Simulation summary

formula; symmetry; case; method; remark; result
scheelite-type SrMoO4; I41/a; Pd substituting for Mo, 1 in 4; PBEsol; doubtful; calculated widest band gap in the vicinity of the Fermi level 1.917 eV
calcium manganese selenide Ca2MnSe3; No. 63; -; HSE06; -; "calculated widest band gap in the vicinity of the Fermi level 2.424 eV; calculated energy gap between occupied and unoccupied states 2.424 eV; maximum spin magnetic moment on a single atom 4.390 Bohr magnetons"